ωB97M-V//ωB97X-D3(BJ) run on gaseous Fe(CO), name: carbonyliron (remark: a ground state's spin is unsure; the neutral has a lower form) finished: energy change of the cation on relaxation from the neutral geometry = -0.04 eV
ωB97M-V//ωB97X-D3(BJ) run on gaseous MoCl3I, name: trichloroiodomolybdenum finished: energy change of the cation on relaxation from the neutral geometry = -0.13 eV, anion relaxation energy (E_relaxed − E_neutral geometry) = -0.78 eV
ωB97M-V//ωB97X-D3(BJ) run on gaseous Zn(CF3), name: (trifluoromethyl)zinc finished: energy change of the cation on relaxation from the neutral geometry = -0.32 eV, anion relaxation energy (E_relaxed − E_neutral geometry) = -0.22 eV
ωB97M-V//ωB97X-D3(BJ) run on gaseous Hf(NMe2)2, name: bis(dimethylamido)hafnium finished: energy change of the cation on relaxation from the neutral geometry = -0.20 eV
ωB97M-V//ωB97X-D3(BJ) run on gaseous B(NCO)3, name: tris(isocyanato)borane finished: energy change of the cation on relaxation from the neutral geometry = -0.51 eV
ωB97M-V//ωB97X-D3(BJ) run on gaseous Zr(vinyl)4, name: tetravinylzirconium finished: ΔE_relax (cation, neutral geometry → rearranged cation geometry) = -3.93 eV
ωB97M-V//ωB97X-D3(BJ) run on gaseous TiHCl3, name: trichlorohydridotitanium finished: ΔE_relax (cation, neutral geometry → rearranged cation geometry) = -3.05 eV, anion relaxation energy (E_relaxed − E_neutral geometry) = -0.52 eV
ωB97M-V//ωB97X-D3(BJ) run on gaseous HfF2(NMe2), name: (dimethylamido)difluorohafnium finished: energy change of the cation on relaxation from the neutral geometry = -0.23 eV, anion relaxation energy (E_relaxed − E_neutral geometry) = -0.01 eV
ωB97M-V//ωB97X-D3(BJ) run on gaseous InCl(NEt2), name: chloro(diethylamido)indium (remark: the ion is at best metastable) finished: energy change of the cation on relaxation from the neutral geometry = -1.49 eV
ωB97M-V//ωB97X-D3(BJ) run on gaseous Co(C2H4)2, name: bis(ethylene)cobalt (remark: spin-contaminated) finished: energy change of the cation on relaxation from the neutral geometry = -0.29 eV
ωB97M-V//ωB97X-D3(BJ) run on gaseous OF2, name: oxygen difluoride finished: energy change of the cation on relaxation from the neutral geometry = -0.29 eV
ωB97M-V//ωB97X-D3(BJ) run on gaseous Te(tBu)2, name: bis(tert-butyl)tellurium finished: energy change of the cation on relaxation from the neutral geometry = -0.07 eV
ωB97M-V//ωB97X-D3(BJ) run on gaseous SiF3(acac), name: (acetylacetonato)trifluorosilane finished: ΔE_relax (cation, neutral geometry → rearranged cation geometry) = -0.56 eV, anion relaxation energy (E_relaxed − E_neutral geometry) = -0.38 eV
ωB97M-V//ωB97X-D3(BJ) run on gaseous Ru(tBu-dad), name: (1,4-di-tert-butyl-1,4-diazabutadiene)ruthenium (remark: a ground state's spin is unsure; spin-contaminated) finished: energy change of the cation on relaxation from the neutral geometry = -0.34 eV
ωB97M-V//ωB97X-D3(BJ) run on gaseous Pd(allyl)(OH), name: (allyl)(hydroxo)palladium finished: energy change of the cation on relaxation from the neutral geometry = -0.20 eV, anion relaxation energy (E_relaxed − E_neutral geometry) = -0.46 eV
ωB97M-V//ωB97X-D3(BJ) run on gaseous AlMe3(PH3), name: trimethyl(phosphine)aluminium finished: energy change of the cation on relaxation from the neutral geometry = -0.95 eV
ωB97M-V//ωB97X-D3(BJ) run on gaseous Hf(iPr)Cl3, name: trichloro(isopropyl)hafnium finished: energy change of the cation on relaxation from the neutral geometry = -0.78 eV, anion relaxation energy (E_relaxed − E_neutral geometry) = -0.61 eV
ωB97M-V//ωB97X-D3(BJ) run on gaseous Mo(O)MeCl, name: chloro(methyl)oxomolybdenum finished: energy change of the cation on relaxation from the neutral geometry = -0.78 eV, anion relaxation energy (E_relaxed − E_neutral geometry) = -0.09 eV
ωB97M-V//ωB97X-D3(BJ) run on gaseous CCl2I, name: dichloroiodomethyl radical finished: energy change of the cation on relaxation from the neutral geometry = -0.33 eV, anion relaxation energy (E_relaxed − E_neutral geometry) = -1.10 eV
ωB97M-V//ωB97X-D3(BJ) run on gaseous MoO(acac), name: (acetylacetonato)oxomolybdenum (remark: a ground state's spin is unsure) finished: energy change of the cation on relaxation from the neutral geometry = -0.08 eV
ωB97M-V//ωB97X-D3(BJ) run on gaseous SiCl3(NHtBu), name: (tert-butylamino)trichlorosilane finished: energy change of the cation on relaxation from the neutral geometry = -0.55 eV
ωB97M-V//ωB97X-D3(BJ) run on gaseous BMe2(SiCl3), name: dimethyl(trichlorosilyl)borane finished: energy change of the cation on relaxation from the neutral geometry = -0.86 eV, anion relaxation energy (E_relaxed − E_neutral geometry) = -0.63 eV
ωB97M-V//ωB97X-D3(BJ) run on gaseous HCOF, name: formyl fluoride finished: energy change of the cation on relaxation from the neutral geometry = -0.34 eV
ωB97M-V//ωB97X-D3(BJ) run on gaseous Zr(CH2SiMe3)Cl3, name: trichloro(trimethylsilylmethyl)zirconium finished: ΔE_relax (cation, neutral geometry → rearranged cation geometry) = -0.79 eV, anion relaxation energy (E_relaxed − E_neutral geometry) = -0.57 eV
ωB97M-V//ωB97X-D3(BJ) run on gaseous SiOBr, name: bromooxosilicon finished: energy change of the cation on relaxation from the neutral geometry = -0.93 eV, anion relaxation energy (E_relaxed − E_neutral geometry) = -0.57 eV
ωB97M-V//ωB97X-D3(BJ) run on gaseous GeCl3, name: trichlorogermyl radical finished: energy change of the cation on relaxation from the neutral geometry = -1.17 eV, anion relaxation energy (E_relaxed − E_neutral geometry) = -0.95 eV
ωB97M-V//ωB97X-D3(BJ) run on gaseous BCl(OH2), name: aquachloroboron finished: energy change of the cation on relaxation from the neutral geometry = -3.22 eV
ωB97M-V//ωB97X-D3(BJ) run on gaseous W(iPr)F5, name: pentafluoro(isopropyl)tungsten (remark: DFT may falsely share the charge between the ion's pieces) finished: E⁺(R_cation) − E⁺(R_neutral) for a cation made of weakly interacting fragments = -2.01 eV
ωB97M-V//ωB97X-D3(BJ) run on gaseous IrO2H, name: hydridodioxoiridium finished: energy change of the cation on relaxation from the neutral geometry = -0.27 eV, anion relaxation energy (E_relaxed − E_neutral geometry) = -0.39 eV
ωB97M-V//ωB97X-D3(BJ) run on gaseous HfCl3(NH3), name: amminetrichlorohafnium finished: energy change of the cation on relaxation from the neutral geometry = -0.98 eV, anion relaxation energy (E_relaxed − E_neutral geometry) = -0.33 eV
ωB97M-V//ωB97X-D3(BJ) run on gaseous SeEt2, name: diethylselenium finished: energy change of the cation on relaxation from the neutral geometry = -0.07 eV
ωB97M-V//ωB97X-D3(BJ) run on gaseous WFCl, name: chlorofluorotungsten (remark: a ground state's spin is unsure) finished: energy change of the cation on relaxation from the neutral geometry = -0.12 eV, anion relaxation energy (E_relaxed − E_neutral geometry) = -0.24 eV